Calculated properties

Compound, Symmetry, Case, measured, Theory, Remark, Result
Y2VO5, C2/c, "Fe substituting for V, 1 in 4", -, DFT (PBEsol), -, ΔE_sub 2.43 eV
Al3NiPd2Zr3, P-62m, -, -, r2SCAN meta-GGA, -, computed VBM–CBM gap 0.00 eV
Al2PSb, R3m, "(11-20) slab, thickness t = 6.2 Å", -, r2SCAN meta-GGA, -, computed VBM–CBM gap 0.35 eV
In3Pd2Mg2, C2/m, -, -, r2SCAN meta-GGA, -, unit-cell parameter a 9.722 angstrom; unit-cell parameter b 4.354 angstrom; cell length c 7.112 angstrom; density ρ 7.082 g cm⁻³; mean NN distance 2.732 angstrom; β angle of the conventional unit cell 109.3 deg
InNi6V, P4/mmm, -, -, r2SCAN meta-GGA, -, unit-cell parameter a 3.612 angstrom; cell length c 7.188 angstrom; density ρ 9.168 g cm⁻³; mean NN distance 2.478 angstrom; avg. distance from V to its 12 NNs 2.486 angstrom
Zn2BaSb2, P-3m1, "(11-20) slab, thickness t = 9.1 Å", -, HSE06 hybrid DFT, -, computed smallest direct gap 1.414 eV
B2 AlOs, -, "(110) slab, thickness t = 8.5 Å", "bulk AlOs (Pm-3m): band gap = 0 eV (a metal, no gap)", HSE06 hybrid DFT, -, computed VBM–CBM gap 0.00 eV
GaInP2, R3m, "neutral vacant P site (VP) (site 7 of 8), 48-site supercell, all Δμ = 0 relative to the elemental phases", -, MACE-MPA-0 (machine-learned potential), -, energy of formation 2.45 eV
P4N6O, Pnnm, "Ge substituting for P (next to 4 N), 1 in 16", -, DFT-LDA, -, net spin magnetic moment per cell 0.947 μB; maximum site-projected spin moment 0.126 μB
Ni4PdPt2, R3m, -, -, PET-OMat-S (machine-learned potential), without LO-TO splitting, maximum zone-center phonon frequency (no LO-TO splitting) 274 cm-1
InAl7P3As5, Cm, "neutral As vacancy (site 3 of 5), 48-atom cell, from the pure elements", -, AM05, doubtful: it includes the strain energy of another functional's geometry, energy of formation 4.06 eV
Sc2SbSe, P-6m2, "(11-20) surface, 5.9 Å film", -, DFT (PBEsol), -, density of states N(E) averaged over approximately EF ± 0.2 eV 0.578 states/eV per atom
Rh3ScC, Pm-3m, "neutral B at an interstitial site (B_i), 35-site supercell, all Δμ = 0 relative to the elemental phases", -, vdW-DF-C09, doubtful: it includes the strain energy of another functional's geometry, energy of formation 1.78 eV
InPd2Ti2, P4/mbm, "(100) slab, thickness t = 7.4 Å", -, r²SCAN+SOC, -, work function Φ 3.98 eV
Cu3P2O8, R3, "P-site Ge (GeP) (site 2 of 2), substituted fraction x = 1/4", -, PET-OMat-S+D3(BJ) (machine-learned potential), not the ground state, ΔE_sub 2.85 eV
NiPtGe2, P21/m, "(010) slab, thickness t = 9.0 Å", -, r2SCAN meta-GGA, -, surface energy γ 1.45 J/m^2
AuSrP, P-6m2, "(11-20) slab, thickness t = 8.5 Å", -, r2SCAN meta-GGA, -, valence band maximum below the vacuum level 3.44 eV
PdMg2O4, Cmmm, -, -, HSE06 hybrid DFT, -, unit-cell parameter a 5.962 angstrom; unit-cell parameter b 8.473 angstrom; cell length c 2.991 angstrom
AlHg2AgSe4, I-42m, "(100) slab, thickness t = 9.0 Å", -, PBEsol+D3, -, electron affinity χ 4.61 eV
In3Ir2Ti3, P-62m, "Ti-site Mo (MoTi), substituted fraction x = 1/9", -, DFT (PBEsol), -, ΔE_sub 1.64 eV
LaNaSe2, R-3m, "neutral vacant Se site (VSe), 52-site supercell, all Δμ = 0 relative to the elemental phases", -, DFT (PBEsol), "doubtful: the run may have ended in a false, metastable or unconverged electronic or spin state", energy of formation 4.39 eV
Cu2Ni5Ru, Immm, -, -, SevenNet-l3i5 (machine-learned potential), -, arithmetic mean of the Voigt and Reuss shear moduli 72.17 GPa; Hill-averaged Young's modulus 194.0 GPa; Poisson's ratio (Voigt–Reuss–Hill average) 0.344; vL (polycrystal) 5.669 km/s; polycrystalline transverse sound velocity 2.765 km/s; Debye temperature (elastic) 410.1 K
VTi4O8, C2/m, "neutral vacant Ti site (Va_Ti) (site 3 of 3), calculated in a cell of 26 atoms", -, r2SCAN meta-GGA, doubtful, spin polarization near the Fermi level -21.39 %; net spin magnetic moment per cell 1.073 μB
La2Pd6In, P-3m1, "(10-11) surface, 11.6 Å film", -, SG4, -, work function Φ 2.76 eV